compound & case & method & remark & result \\
\hline
the gas-phase dissociation TaCl4(dmp)⁺ → TaCl4⁺ + dmp & dmp: 3-dimethylaminopropyl & ωB97M-V//ωB97X-D3(BJ) & not checked against measurements; the ion is at best metastable & 0 K dissociation energy 2.20 eV \\
step in which adsorbed CH2CCCH2CHC and adsorbed O react to give adsorbed CH2CCCHCHC and adsorbed OH on Ir(211) & - & harmonic transition-state theory on rev-vdW-DF2 & this method missed its lab check on barriers & common logarithm of the rate constant of the forward reaction in s⁻¹ per site, at 200 °C and unit coverages 1.3; common logarithm of the rate constant of the forward reaction in s⁻¹ per site, at 300 °C and unit coverages 3.3; common logarithm of the rate constant of the forward reaction in s⁻¹ per site, at 400 °C and unit coverages 4.7; lg(k_rev/s⁻¹) at 300 °C, site-normalised, unit coverages 2.5 \\